Formula	System	Functional	Remark	ΔE_elec of reaction [eV]	Gibbs free energy change at 200 °C for gaseous reactants and products each at 1 bar [eV]	Gibbs free energy change at 300 °C for gaseous reactants and products each at 1 bar [eV]	Gibbs free energy change at 400 °C for gaseous reactants and products each at 1 bar [eV]
reaction 4 RuAl(s) + Ru(acac)3(g) → 2 Al2O3(s) + 5 Ru(s) + 39/4 C(s) + 21/4 CH4(g)	acac: acetylacetonate	rev-vdW-DF2	this method missed its lab check, putting depositions too far uphill	-19.97	-21.89	-22.20	-22.49
reaction 3 Ir(CH2CHCH2)3(g) + 5 SiH3CH3(g) → Ir3Si5(s) + 9 CH3CHCH2(g) + 5/2 C2H4(g) + 11/2 H2(g)	-	r2SCAN+rVV10//rev-vdW-DF2	this method missed its lab check, putting depositions too far uphill	-7.87	-14.31	-15.61	-16.91
reaction 1/2 Ni2Si(s) + Si2Cl6(g) → NiSi(s) + 3/2 SiCl4(g)	-	rev-vdW-DF2	not checked against measurements	-0.29	-0.54	-0.58	-0.63
reaction Ti(CH3)2Cp2(g) + 2/3 Si3H8(g) → TiSi2(s) + 12/5 CpH(g) + 52/15 H2(g)	-	rev-vdW-DF2	this method missed its lab check, putting depositions too far uphill	0.76	-1.94	-2.43	-2.92
formation of solid PtSi from PtCl2(CO)2(g) and 2 SiH4(g) with release of SiCl2(g), 2 CO(g) and 4 H2(g)	-	RPBE//rev-vdW-DF2	this method missed its lab check, putting depositions too far uphill	-0.13	-2.78	-3.28	-3.78
reaction MoOCl4(g) + 2 SiH4(g) → Mo(s) + 2 SiCl2(g) + 4 H2(g) + 1/2 O2(g)	-	r2SCAN+rVV10//rev-vdW-DF2	this method missed its lab check, putting depositions too far uphill	3.34	0.91	0.44	-0.02
reaction Cu(dmap)2(g) + 2 Al(C2H5)3(g) → CuAl2(s) + Hdmap(g) + CH3N(CH3)CH2C(CH3)O(g) + 6 C2H4(g) + 3 H2(g)	Hdmap: 1-dimethylamino-2-propanol, dmap: 1-dimethylamino-2-propoxide	RPBE//rev-vdW-DF2	this method missed its lab check, putting depositions too far uphill	3.08	-3.13	-4.23	-5.33
reaction RuCp2(g) + 10 HCOOH(g) → Ru(s) + 20 CO(g) + 15 H2(g)	-	r2SCAN+rVV10//rev-vdW-DF2	this method missed its lab check, putting depositions too far uphill	25.51	5.47	2.12	-1.25
reaction Ir(C2H4)2Cp(g) + 23/2 H2(g) → Ir(s) + 9 CH4(g)	-	rev-vdW-DF2	this method missed its lab check, putting depositions too far uphill	-10.79	-7.52	-7.19	-6.82
reaction TaCp(CO)4(g) + 4 SiH2I2(g) → TaSi2(s) + 2 SiI4(g) + 5/2 C2H4(g) + 4 CO(g) + 3/2 H2(g)	-	RPBE//rev-vdW-DF2	this method missed its lab check, putting depositions too far uphill	1.84	-1.23	-1.87	-2.50
reaction Ni(CH2CHCH2)Cp(g) + 2/3 Si3H8(g) → NiSi2(s) + CpH(g) + CH3CHCH2(g) + 5/3 H2(g)	-	RPBE//rev-vdW-DF2	this method missed its lab check, putting depositions too far uphill	-2.18	-3.19	-3.41	-3.63
reaction 2 TaBr5(g) + 11 Al(CH3)3(g) → Ta2Al(s) + 10 Al(CH3)2Br(g) + 13 CH3(g)	-	rev-vdW-DF2	this method missed its lab check, putting depositions too far uphill	18.55	10.64	9.21	7.80
reaction Ti(C6H6)2(g) + Al(C2H5)3(g) → TiAl(s) + 3/2 C6H6(g) + 9/2 C2H4(g)	-	rev-vdW-DF2	this method missed its lab check, putting depositions too far uphill	2.30	-0.62	-1.18	-1.74
the reaction 2 CoSi(s) + Si2H6(g) → 2 CoSi2(s) + 3 H2(g)	-	rev-vdW-DF2	not checked against measurements	-0.91	-1.91	-2.09	-2.28
reaction 2 CoCp2(g) + 5 Al(CH3)3(g) + 35/2 H2(g) → Co2Al5(s) + 10 C2H4(g) + 15 CH4(g)	-	rev-vdW-DF2	this method missed its lab check, putting depositions too far uphill	-14.51	-11.90	-11.92	-11.85
reaction 3 Rh(C2H4)2Cp(g) + 4/3 Si3H8(g) → Rh3Si4(s) + 3 CpH(g) + 6 C2H4(g) + 23/6 H2(g)	-	optB88-vdW//rev-vdW-DF2	this method missed its lab check, putting depositions too far uphill	-4.55	-10.14	-11.23	-12.31
the reaction 2 RuH2(PF3)4(g) + 6 SiH3Cl(g) → Ru2Si3(s) + 8 PF3(g) + 3 SiCl2(g) + 11 H2(g)	-	r2SCAN+rVV10//rev-vdW-DF2	this method missed its lab check, putting depositions too far uphill	7.70	-2.28	-4.14	-5.99
reaction 13/2 CoSi(s) + Co(CO)3(NO)(g) → 15/4 Co2Si(s) + 1/4 Si3N4(s) + 2 SiO2(s) + 3 C(s)	-	optB88-vdW//rev-vdW-DF2	this method missed its lab check, putting depositions too far uphill	-12.88	-11.16	-10.83	-10.49
reaction 7/3 IrAl(s) + IrCl(CO)3(g) → Al2O3(s) + 1/3 AlCl3(s) + 10/3 Ir(s) + 3 C(s)	-	optB88-vdW//rev-vdW-DF2	this method missed its lab check, putting depositions too far uphill	-9.68	-8.01	-7.68	-7.35
reaction 6 AlH3(N(CH3)3)(g) + 1/2 [ScI3]2(g) → Al3Sc(s) + 3 AlI(g) + 6 N(CH3)3(g) + 9 H2(g)	-	RPBE//rev-vdW-DF2	this method missed its lab check, putting depositions too far uphill	3.04	-4.32	-5.74	-7.17
reaction 6 Pt(CH2CHCH2)2(g) + 5 SiH3N(CH3)2(g) → Pt6Si5(s) + 12 CH3CHCH2(g) + 4 HN(CH3)2(g) + CH3NCH2(g)	-	optB88-vdW//rev-vdW-DF2	this method missed its lab check, putting depositions too far uphill	-16.67	-20.76	-21.78	-22.78
reaction 82/3 CuAl2(s) + [Cu(iPr-amd)]2(g) → 16/3 Al4C3(s) + 88/3 CuAl(s) + 4 AlN(s) + 17 H2(g)	iPr-amd: N,N'-diisopropylacetamidinate	rev-vdW-DF2	this method missed its lab check, putting depositions too far uphill	-14.04	-25.14	-26.61	-28.10
reaction 3 Mo(PF3)6(g) + SiCl4(g) + 2 H2(g) → Mo3Si(s) + 18 PF3(g) + 4 HCl(g)	-	r2SCAN+rVV10//rev-vdW-DF2	this method missed its lab check, putting depositions too far uphill	14.89	0.92	-1.72	-4.31
reaction Co(acac)2(g) + 2/3 Si3H8(g) → CoSi2(s) + 3 C2H2(g) + 4 CO(g) + 20/3 H2(g)	acac: acetylacetonate	RPBE//rev-vdW-DF2	this method missed its lab check, putting depositions too far uphill	10.04	0.64	-1.01	-2.67